DFT results

According to rMS-RPBEl, tetragonal Y₂Pb (P4/nmm, No. 129) has a volume of 30.2 Å³ per atom.